[BEEF-vdW + harmonic transition-state theory on rescaled rev-vdW-DF2 geometries and vibrations] Cl penetration into γ-TiAl through its Al-terminated (110) surface, indices of the four-atom cell, 1.5 Cl atoms/nm², from its most stable site on the surface to that up to 2.15 Å deep (remark: not checked against measurements; the saddle leads to a state with a displaced host atom): log10 of the rate constant in s⁻¹ (200 °C) = -34.6, log10 of the rate constant in s⁻¹ (300 °C) = -26.5, log10 of the rate constant in s⁻¹ (400 °C) = -20.8
[RPBE + harmonic transition-state theory on rescaled rev-vdW-DF2 geometries and vibrations] inward migration of C at the (0001) surface of ferromagnetic Co, 2.1 C atoms/nm², from its most stable site on the surface to that up to 2.15 Å deep (remark: the same calculation in rev-vdW-DF2 missed its lab check): log10 of the rate constant in s⁻¹ (200 °C) = 1.5, log10 of the rate constant in s⁻¹ (300 °C) = 3.5, log10 of the rate constant in s⁻¹ (400 °C) = 4.9
[RPBE + harmonic transition-state theory on rescaled rev-vdW-DF2 geometries and vibrations] migration of the O atom deeper into Pd at its (111) surface, the most weakly bound atom of an adsorbed layer of 5.0 O atoms/nm² (3 per cell), with the others left on the surface, from its most stable site up to 2.15 Å deep to that 2.15 to 4.3 Å deep (remark: not checked against measurements): log10 of the rate constant in s⁻¹ (200 °C) = -3.6, log10 of the rate constant in s⁻¹ (300 °C) = -0.7, log10 of the rate constant in s⁻¹ (400 °C) = 1.3
[transition-state theory on r²SCAN+rVV10] amorphous La2O3, reaction La-O + H2 → La-H + H-O of one molecule with one La-O bond, at one 2.44 Å bond picked for a low transition state, with the attacked La bonded to 6 O, and the leaving O to 4 La at angles of 90°, 119° and 137° to the bond (remark: not checked against measurements; a learned potential made the glass; may be several orders of magnitude too high; the search is unsure in glasses with a metal; the attacked bond doesn't fully break; no tunnelling or back reaction): log10 of the rate constant in s⁻¹ (once the molecule is beside the bond, 25 °C) = 12.2, log10 of the rate per bond in s⁻¹ (in equilibrium with the gas at 1 bar, 25 °C) = 4.1
[rev-vdW-DF2 + harmonic transition-state theory] H out-diffusion at Al-terminated NiAl(100), the most weakly bound atom of an adsorbed layer of 10.6 H atoms/nm² (7 per cell), with the others left on the surface, from its most stable site up to 2.15 Å deep to that on the surface, no tunneling (remark: not checked against measurements): log10 of the rate constant in s⁻¹ (200 °C) = 12.2, log10 of the rate constant in s⁻¹ (300 °C) = 12.4, log10 of the rate constant in s⁻¹ (400 °C) = 12.6
[r²SCAN+rVV10 + harmonic transition-state theory on rescaled rev-vdW-DF2 geometries and vibrations] inward diffusion of B at the Mo(111) surface, 1.9 B atoms/nm², from its most stable site on the surface to that up to 2.15 Å deep (remark: not checked against measurements; a whole plane shifted sideways, so it may depend on the slab's size): log10 of the rate constant in s⁻¹ (200 °C) = -16.4, log10 of the rate constant in s⁻¹ (300 °C) = -11.5, log10 of the rate constant in s⁻¹ (400 °C) = -8.0
[r²SCAN+rVV10 + harmonic transition-state theory on rescaled rev-vdW-DF2 geometries and vibrations] outward migration of oxygen at Ru(10-11), the most weakly bound atom of an adsorbed layer of 10.6 O atoms/nm² (7 per cell), with the others left on the surface, from its most stable site 2.15 to 4.3 Å deep to that up to 2.15 Å deep (remark: not checked against measurements): log10 of the rate constant in s⁻¹ (200 °C) = -3.6, log10 of the rate constant in s⁻¹ (300 °C) = -0.7, log10 of the rate constant in s⁻¹ (400 °C) = 1.4
[transition-state theory on r²SCAN+rVV10] amorphous-phase TiSi2O6, reaction Ti-O + NH3 → Ti-NH2 + H-O of one molecule with one Ti-O bond, at one 1.79 Å bond picked as typical, with the attacked Ti bonded to 5 O, and the leaving O to 2 Ti at an angle of 120° to the bond (remark: not checked against measurements; a learned potential made the glass; other bonds change too; may be several orders of magnitude too high; the search is unsure in glasses with a metal; the attacked bond doesn't fully break; a higher saddle may lie on the way; no tunnelling or back reaction): log10 of the rate constant in s⁻¹ (once the molecule is beside the bond, 25 °C) = -13.6, log10 of the rate per bond in s⁻¹ (in equilibrium with the gas at 1 bar, 25 °C) = -13.6
[rev-vdW-DF2 + harmonic transition-state theory] F diffusion into the Si-terminated PtSi(011) surface, axes b < a < c, the most weakly bound atom of an adsorbed layer of 10.1 F atoms/nm² (8 per cell), with the others left on the surface, from its most stable site on the surface to that up to 2.37 Å deep (remark: not checked against measurements; the layer reconstructs the surface, and other reconstructions may be lower; metastable, as a structure with a displaced host atom lies lower; the saddle leads to a state with a displaced host atom; the saddle leads to a state with another adatom moved): log10 of the rate constant in s⁻¹ (200 °C) = -20.0, log10 of the rate constant in s⁻¹ (300 °C) = -14.3, log10 of the rate constant in s⁻¹ (400 °C) = -10.3
[transition-state theory on r²SCAN+rVV10] amorphous-phase SrTiO3, reaction Ti-O + H2 → Ti-H + H-O of one molecule with one Ti-O bond, at one 1.99 Å bond picked as typical, with the attacked Ti bonded to 5 O, and the leaving O to 2 Ti and 2 Sr at angles of 86°, 97° and 101° to the bond (remark: not checked against measurements; a learned potential made the glass; other bonds change too; may be several orders of magnitude too high; the search is unsure in glasses with a metal; reducing the cations instead may be far more favourable; includes the molecule's move from another atom, where it may react more easily; rough, as the saddle's unstable mode wasn't resolved; no tunnelling or back reaction): log10 of the rate constant in s⁻¹ (once the molecule is beside the bond, 25 °C) = -7.9
[transition-state theory on r²SCAN+rVV10] silicon-rich amorphous SiN:H network in which H makes up 13% of the atoms (Si52N56H16 cell), reaction Si-H + NH3 → Si-NH2 + H2 of one molecule with one Si-H bond, at one 1.49 Å bond picked as typical, with the attacked Si bonded to 1 H, 2 N and 1 Si, and the leaving H to 1 Si (remark: not checked against measurements; the glass is a bond-switching model; may be several orders of magnitude too high; a higher saddle may lie on the way; no tunnelling or back reaction): log10 of the rate constant in s⁻¹ (once the molecule is beside the bond, 25 °C) = 6.4, log10 of the rate per bond in s⁻¹ (in equilibrium with the gas at 1 bar, 25 °C) = -20.0
[transition-state theory on r²SCAN+rVV10] amorphous Hf2Si2O5N2, reaction Hf-N + H2 → Hf-H + H-N of one molecule with one Hf-N bond, at one 2.05 Å bond picked for a low product, with the attacked Hf bonded to 3 N and 3 O, and the leaving N to 1 Si and 2 Hf at angles of 116° and 130° to the bond (remark: not checked against measurements; a learned potential made the glass; the search is unsure in glasses with a metal; the attacked bond doesn't fully break; no tunnelling or back reaction): log10 of the rate constant in s⁻¹ (once the molecule is beside the bond, 400 °C) = 9.6, log10 of the rate per bond in s⁻¹ (in equilibrium with the gas at 1 bar, 400 °C) = -0.2, log10 of the rate constant in s⁻¹ (once the molecule is beside the bond, 900 °C) = 10.8, log10 of the rate per bond in s⁻¹ (in equilibrium with the gas at 1 bar, 900 °C) = 2.6